r2SCAN+U predicts that CoGaTeO6 (P42nm) has a rms displacement at 298 K (Co, c) of 0.044 Å, a rms displacement at 298 K (Co, perpendicular to c) of 0.049 Å, a rms displacement at 298 K (Ga, c) of 0.049 Å, a rms displacement at 298 K (Ga, perpendicular to c) of 0.060 Å, a rms displacement at 298 K (Te, c) of 0.041 Å and a rms displacement at 298 K (Te, perpendicular to c) of 0.046 Å.